Crystal & Space group & Theory & V/N [Å³ per atom] \\
\hline
YAc8Sc7O24 & P-1 & r²SCAN & 14 \\
V3Sr5O12I & P63/m & r²SCAN & 17 \\